compound, symmetry, case, functional, length of the defect's N-N bond [angstrom]
wurtzite aluminum nitride, "P6_3mc, hexagonal", "yttrium–nitrogen complex (Y_Al–N_i), charge -1, Cs symmetry", RPBE at r2SCAN's lattice, 1.496